With RPBE, we obtain for the (001) Ta6Mo surface in C2/m (21.7 Å film) (remark: doubtful: it includes the strain energy of another functional's geometry) a surface energy of 2.8 J m⁻².
Calculations on the (11-20) α-germanium telluride surface (8.3 Å film) with PBEsol yield a surface energy of 0.3 J m⁻².
With PBEsol, we obtain for the (100) NaMnSb surface in P4/nmm (4.3 Å film) (remark: not the ground state) a surface energy of 0.6 J m⁻².
With PBE, we obtain for the (100) CoPdGeSi surface in P2_1 (4.7 Å film) (remark: doubtful: it includes the strain energy of another functional's geometry) a surface energy of 1.0 J m⁻².
Calculations on the (100) ordered SrCaSi0.5Ge0.5 surface in Pmn2_1 (9.8 Å film) with PBE (remark: doubtful: it includes the strain energy of another functional's geometry) yield a surface energy of 0.7 J m⁻².
Calculations on the (110) cubic indium nitride surface (7.0 Å film) with PBEsol yield a surface energy of 1.5 J m⁻².
With PET-OMAD-S (machine-learned potential), we obtain for the (100) Zr2Au surface in I4/mmm (5.0 Å film) a surface energy of 1.9 J m⁻².
With PET-OMAD-S (machine-learned potential), we obtain for the (010) surface of AlInGa4As6 in Cm (18.2 Å film) a surface energy of 0.6 J m⁻².
With PBE, we obtain for the (11-20) ordered Hf0.5Zr0.5N surface in P-6m2 (4.8 Å film) a surface energy of 2.4 J m⁻².
Calculations on the (110) surface of TiCo2Al in P4/mmm (8.3 Å film) with PET-OMat-S (machine-learned potential) yield a surface energy of 1.9 J m⁻².
Calculations on the (100) CoCu2 surface in I4/mmm (3.7 Å film) with PET-OMat-S (machine-learned potential) yield a surface energy of 1.9 J m⁻².
With RPBE, we obtain for the (010) HfMoAs4 surface in Cm (10.1 Å film) (remark: doubtful: it includes the strain energy of another functional's geometry) a surface energy of 1.3 J m⁻².
With PBE, we obtain for the (110) Hf2RuNi surface in P4/mmm (6.8 Å film) a surface energy of 1.8 J m⁻².
With AM05, we obtain for the (100) YAl2N3 surface in P2_1/m (11.1 Å film) (remark: doubtful: it includes the strain energy of another functional's geometry) a surface energy of 3.1 J m⁻².
With LDA, we obtain for the (0001) Rh3Al surface in P6_3/mmc (6.5 Å film) (remark: doubtful: it includes the strain energy of another functional's geometry) a surface energy of 2.4 J m⁻².
Calculations on the (100) Na2La2Sb2O surface in Imm2 (7.0 Å film) with MACE-MPA-0 (machine-learned potential) yield a surface energy of 0.5 J m⁻².
With vdW-DF2, we obtain for a (001) slab of indium(III) oxide (In2O3) in C2/m (13.2 Å film) (remark: doubtful: it includes the strain energy of another functional's geometry) a surface energy of 0.8 J m⁻².
With LDA, we obtain for the (11-20) CoNiSi4 surface in R-3m (7.5 Å film) (remark: doubtful: it includes the strain energy of another functional's geometry) a surface energy of 1.9 J m⁻².
With PET-MAD-S 1.6+D3(BJ) (machine-learned potential), we obtain for the (11-20) Na2PdC2 surface in P-3m1 (8.9 Å film) a surface energy of 0.6 J m⁻².
Calculations on the (111) surface of K2Te in Fm-3m (19.0 Å film) with PBEsol (remark: doubtful: it includes the strain energy of another functional's geometry) yield a surface energy of 0.2 J m⁻².
When Ti (P63/mmc) is measured, the mean surface energy is 1.7 J/m². With PBE, we obtain for the (0001) omega-phase titanium surface (7.5 Å film) (remark: doubtful: it includes the strain energy of another functional's geometry) a surface energy of 2.5 J m⁻².
With PBEsol+U, we obtain for the (100) TiSnO4 surface in I-4m2 (7.8 Å film) (remark: doubtful: it includes the strain energy of another functional's geometry) a surface energy of 0.9 J m⁻².
With MACE-MPA-0 (machine-learned potential), we obtain for the (110) WSiO4 surface in I4_1md (4.3 Å film) a surface energy of 0.6 J m⁻².
With PBEsol, we obtain for the (10-10) In6SbAs2P3 surface in P31m (19.5 Å film) (remark: doubtful: it includes the strain energy of another functional's geometry) a surface energy of 0.5 J m⁻².